| Formula | Symmetry | Case | Functional | Remark | Result |
|---|---|---|---|---|---|
| silicon carbide (SiC) | F-43m, cubic | recoiling C atom, 22.6 eV transferred to an atom coordinated to 4 Si, single event, 184 atoms per cell, 0 K, initial momentum along [1 0.08 0.09], 55° off the direction to a bonded atom, C lying 4.3 Å downrange at a lateral offset of 0.5 Å | RPBE on r2SCAN geometries | not checked against measurements | highest potential energy of any trajectory frame, referenced to the ideal crystal 17.80 eV |
| alumina (Al2O3) | - | recoiling Al atom, corundum-type, 6-fold O coordination, 190-atom cell, T = 0 K, single 56.3 eV recoil event along [1 -0.81 -0.19 -0.49], 39° from the vector to a bonded neighbor, aimed to pass 0.7 Å from the Al atom 3.1 Å ahead | HSE06 on r2SCAN geometries | not checked against measurements | highest potential energy of any trajectory frame, referenced to the ideal crystal 37.85 eV |
| silicon nitride (Si3N4) | - | recoiling N atom, β-Si3N4 structure, PKA off the threefold axes with 3 Si neighbors, 182-atom supercell, 0 K, recoil direction [0.1 -0.05 -0.05 1], 38° from the direction to a bonded neighbor, impact parameter 1.1 Å with the Si atom 1.4 Å ahead, single trajectory, PKA energy 20.6 eV | r2SCAN molecular dynamics | - | PE at 292.77 fs, referenced to the perfect lattice 13.55 eV |
| silicon (Si) | Fd-3m, cubic | recoiling Si atom, E_PKA = 11.9 eV, single run, coordination 4 Si, 144-atom box, 0 K, recoil angle ≈3° to [-2-1-1] and 59° to a PKA-to-neighbor bond vector, impact parameter b = 0.8 Å for Si 4.4 Å ahead | r2SCAN molecular dynamics | - | PE at 3.75 fs, referenced to the perfect lattice 0.63 eV; PE at 5.03 fs, referenced to the perfect lattice 1.02 eV; PE at 7.66 fs, referenced to the perfect lattice 1.91 eV; PE at 11.84 fs, referenced to the perfect lattice 3.08 eV; PE at 16.32 fs, referenced to the perfect lattice 3.82 eV; PE at 24.39 fs, referenced to the perfect lattice 5.22 eV |
| SiGe | F-43m, cubic | recoiling Ge atom, E_PKA = 17.2 eV, single run, coordination 4 Si, 144-atom box, 0 K, recoil angle ≈3° to [100] and 52° to a PKA-to-neighbor bond vector, impact parameter b = 1.8 Å for Si 4.2 Å ahead | PBEsol on r2SCAN geometries | not checked against measurements | highest potential energy of any trajectory frame, referenced to the ideal crystal 12.69 eV |
| hafnium oxide (HfO2) | - | recoiling O atom, monoclinic baddeleyite structure, axes a < b < c, β = 99°, bonded to 4 Hf, 192-atom cell at 0 K, kicked along [-1 0.34 0.28], 20° from pointing at a bonded neighbour, on a line that passes 0.7 Å from the Hf atom 2.0 Å ahead, one trajectory after a recoil of 29.7 eV | r2SCAN molecular dynamics | the pseudopotentials are a few % off in the closest collision | PE at 3.01 fs, referenced to the perfect lattice 3.83 eV; PE at 3.65 fs, referenced to the perfect lattice 6.35 eV; PE at 5.89 fs, referenced to the perfect lattice 19.45 eV; PE at 8.82 fs, referenced to the perfect lattice 13.87 eV; PE at 12.27 fs, referenced to the perfect lattice 7.77 eV; PE at 18.48 fs, referenced to the perfect lattice 14.29 eV |
| silica (SiO2) | - | recoiling O atom, alpha-quartz phase, 2 bonds to Si, simulation cell of 180 atoms at 0 K, initial velocity roughly 3° from [11-20] and 22° from head-on to a bonded neighbour, O atom 4.9 Å forward along that line and 0.3 Å off it, one run with recoil energy 39.1 eV | HSE06 on r2SCAN geometries | not checked against measurements | highest potential energy of any trajectory frame, referenced to the ideal crystal 28.83 eV |
| AlN | P63mc | recoiling Al atom, wurtzite structure, bonded to 4 N, 192-atom cell at 0 K, kicked about 3° off [11-20], 33° from pointing at a bonded neighbour, on a line that passes 0.2 Å from the Al atom 3.1 Å ahead, one trajectory after a recoil of 61.6 eV | HSE06 on r2SCAN geometries | not checked against measurements | highest potential energy of any trajectory frame, referenced to the ideal crystal 44.72 eV |
| MgO | Fm-3m | recoiling O atom, bonded to 6 Mg, 184-atom cell at 0 K, kicked along [-0.73 -0.14 -1], 37° from pointing at a bonded neighbour, on a line that passes 0.6 Å from the O atom 2.9 Å ahead, one trajectory after a recoil of 27.1 eV | RPBE on r2SCAN geometries | not checked against measurements | highest potential energy of any trajectory frame, referenced to the ideal crystal 20.93 eV |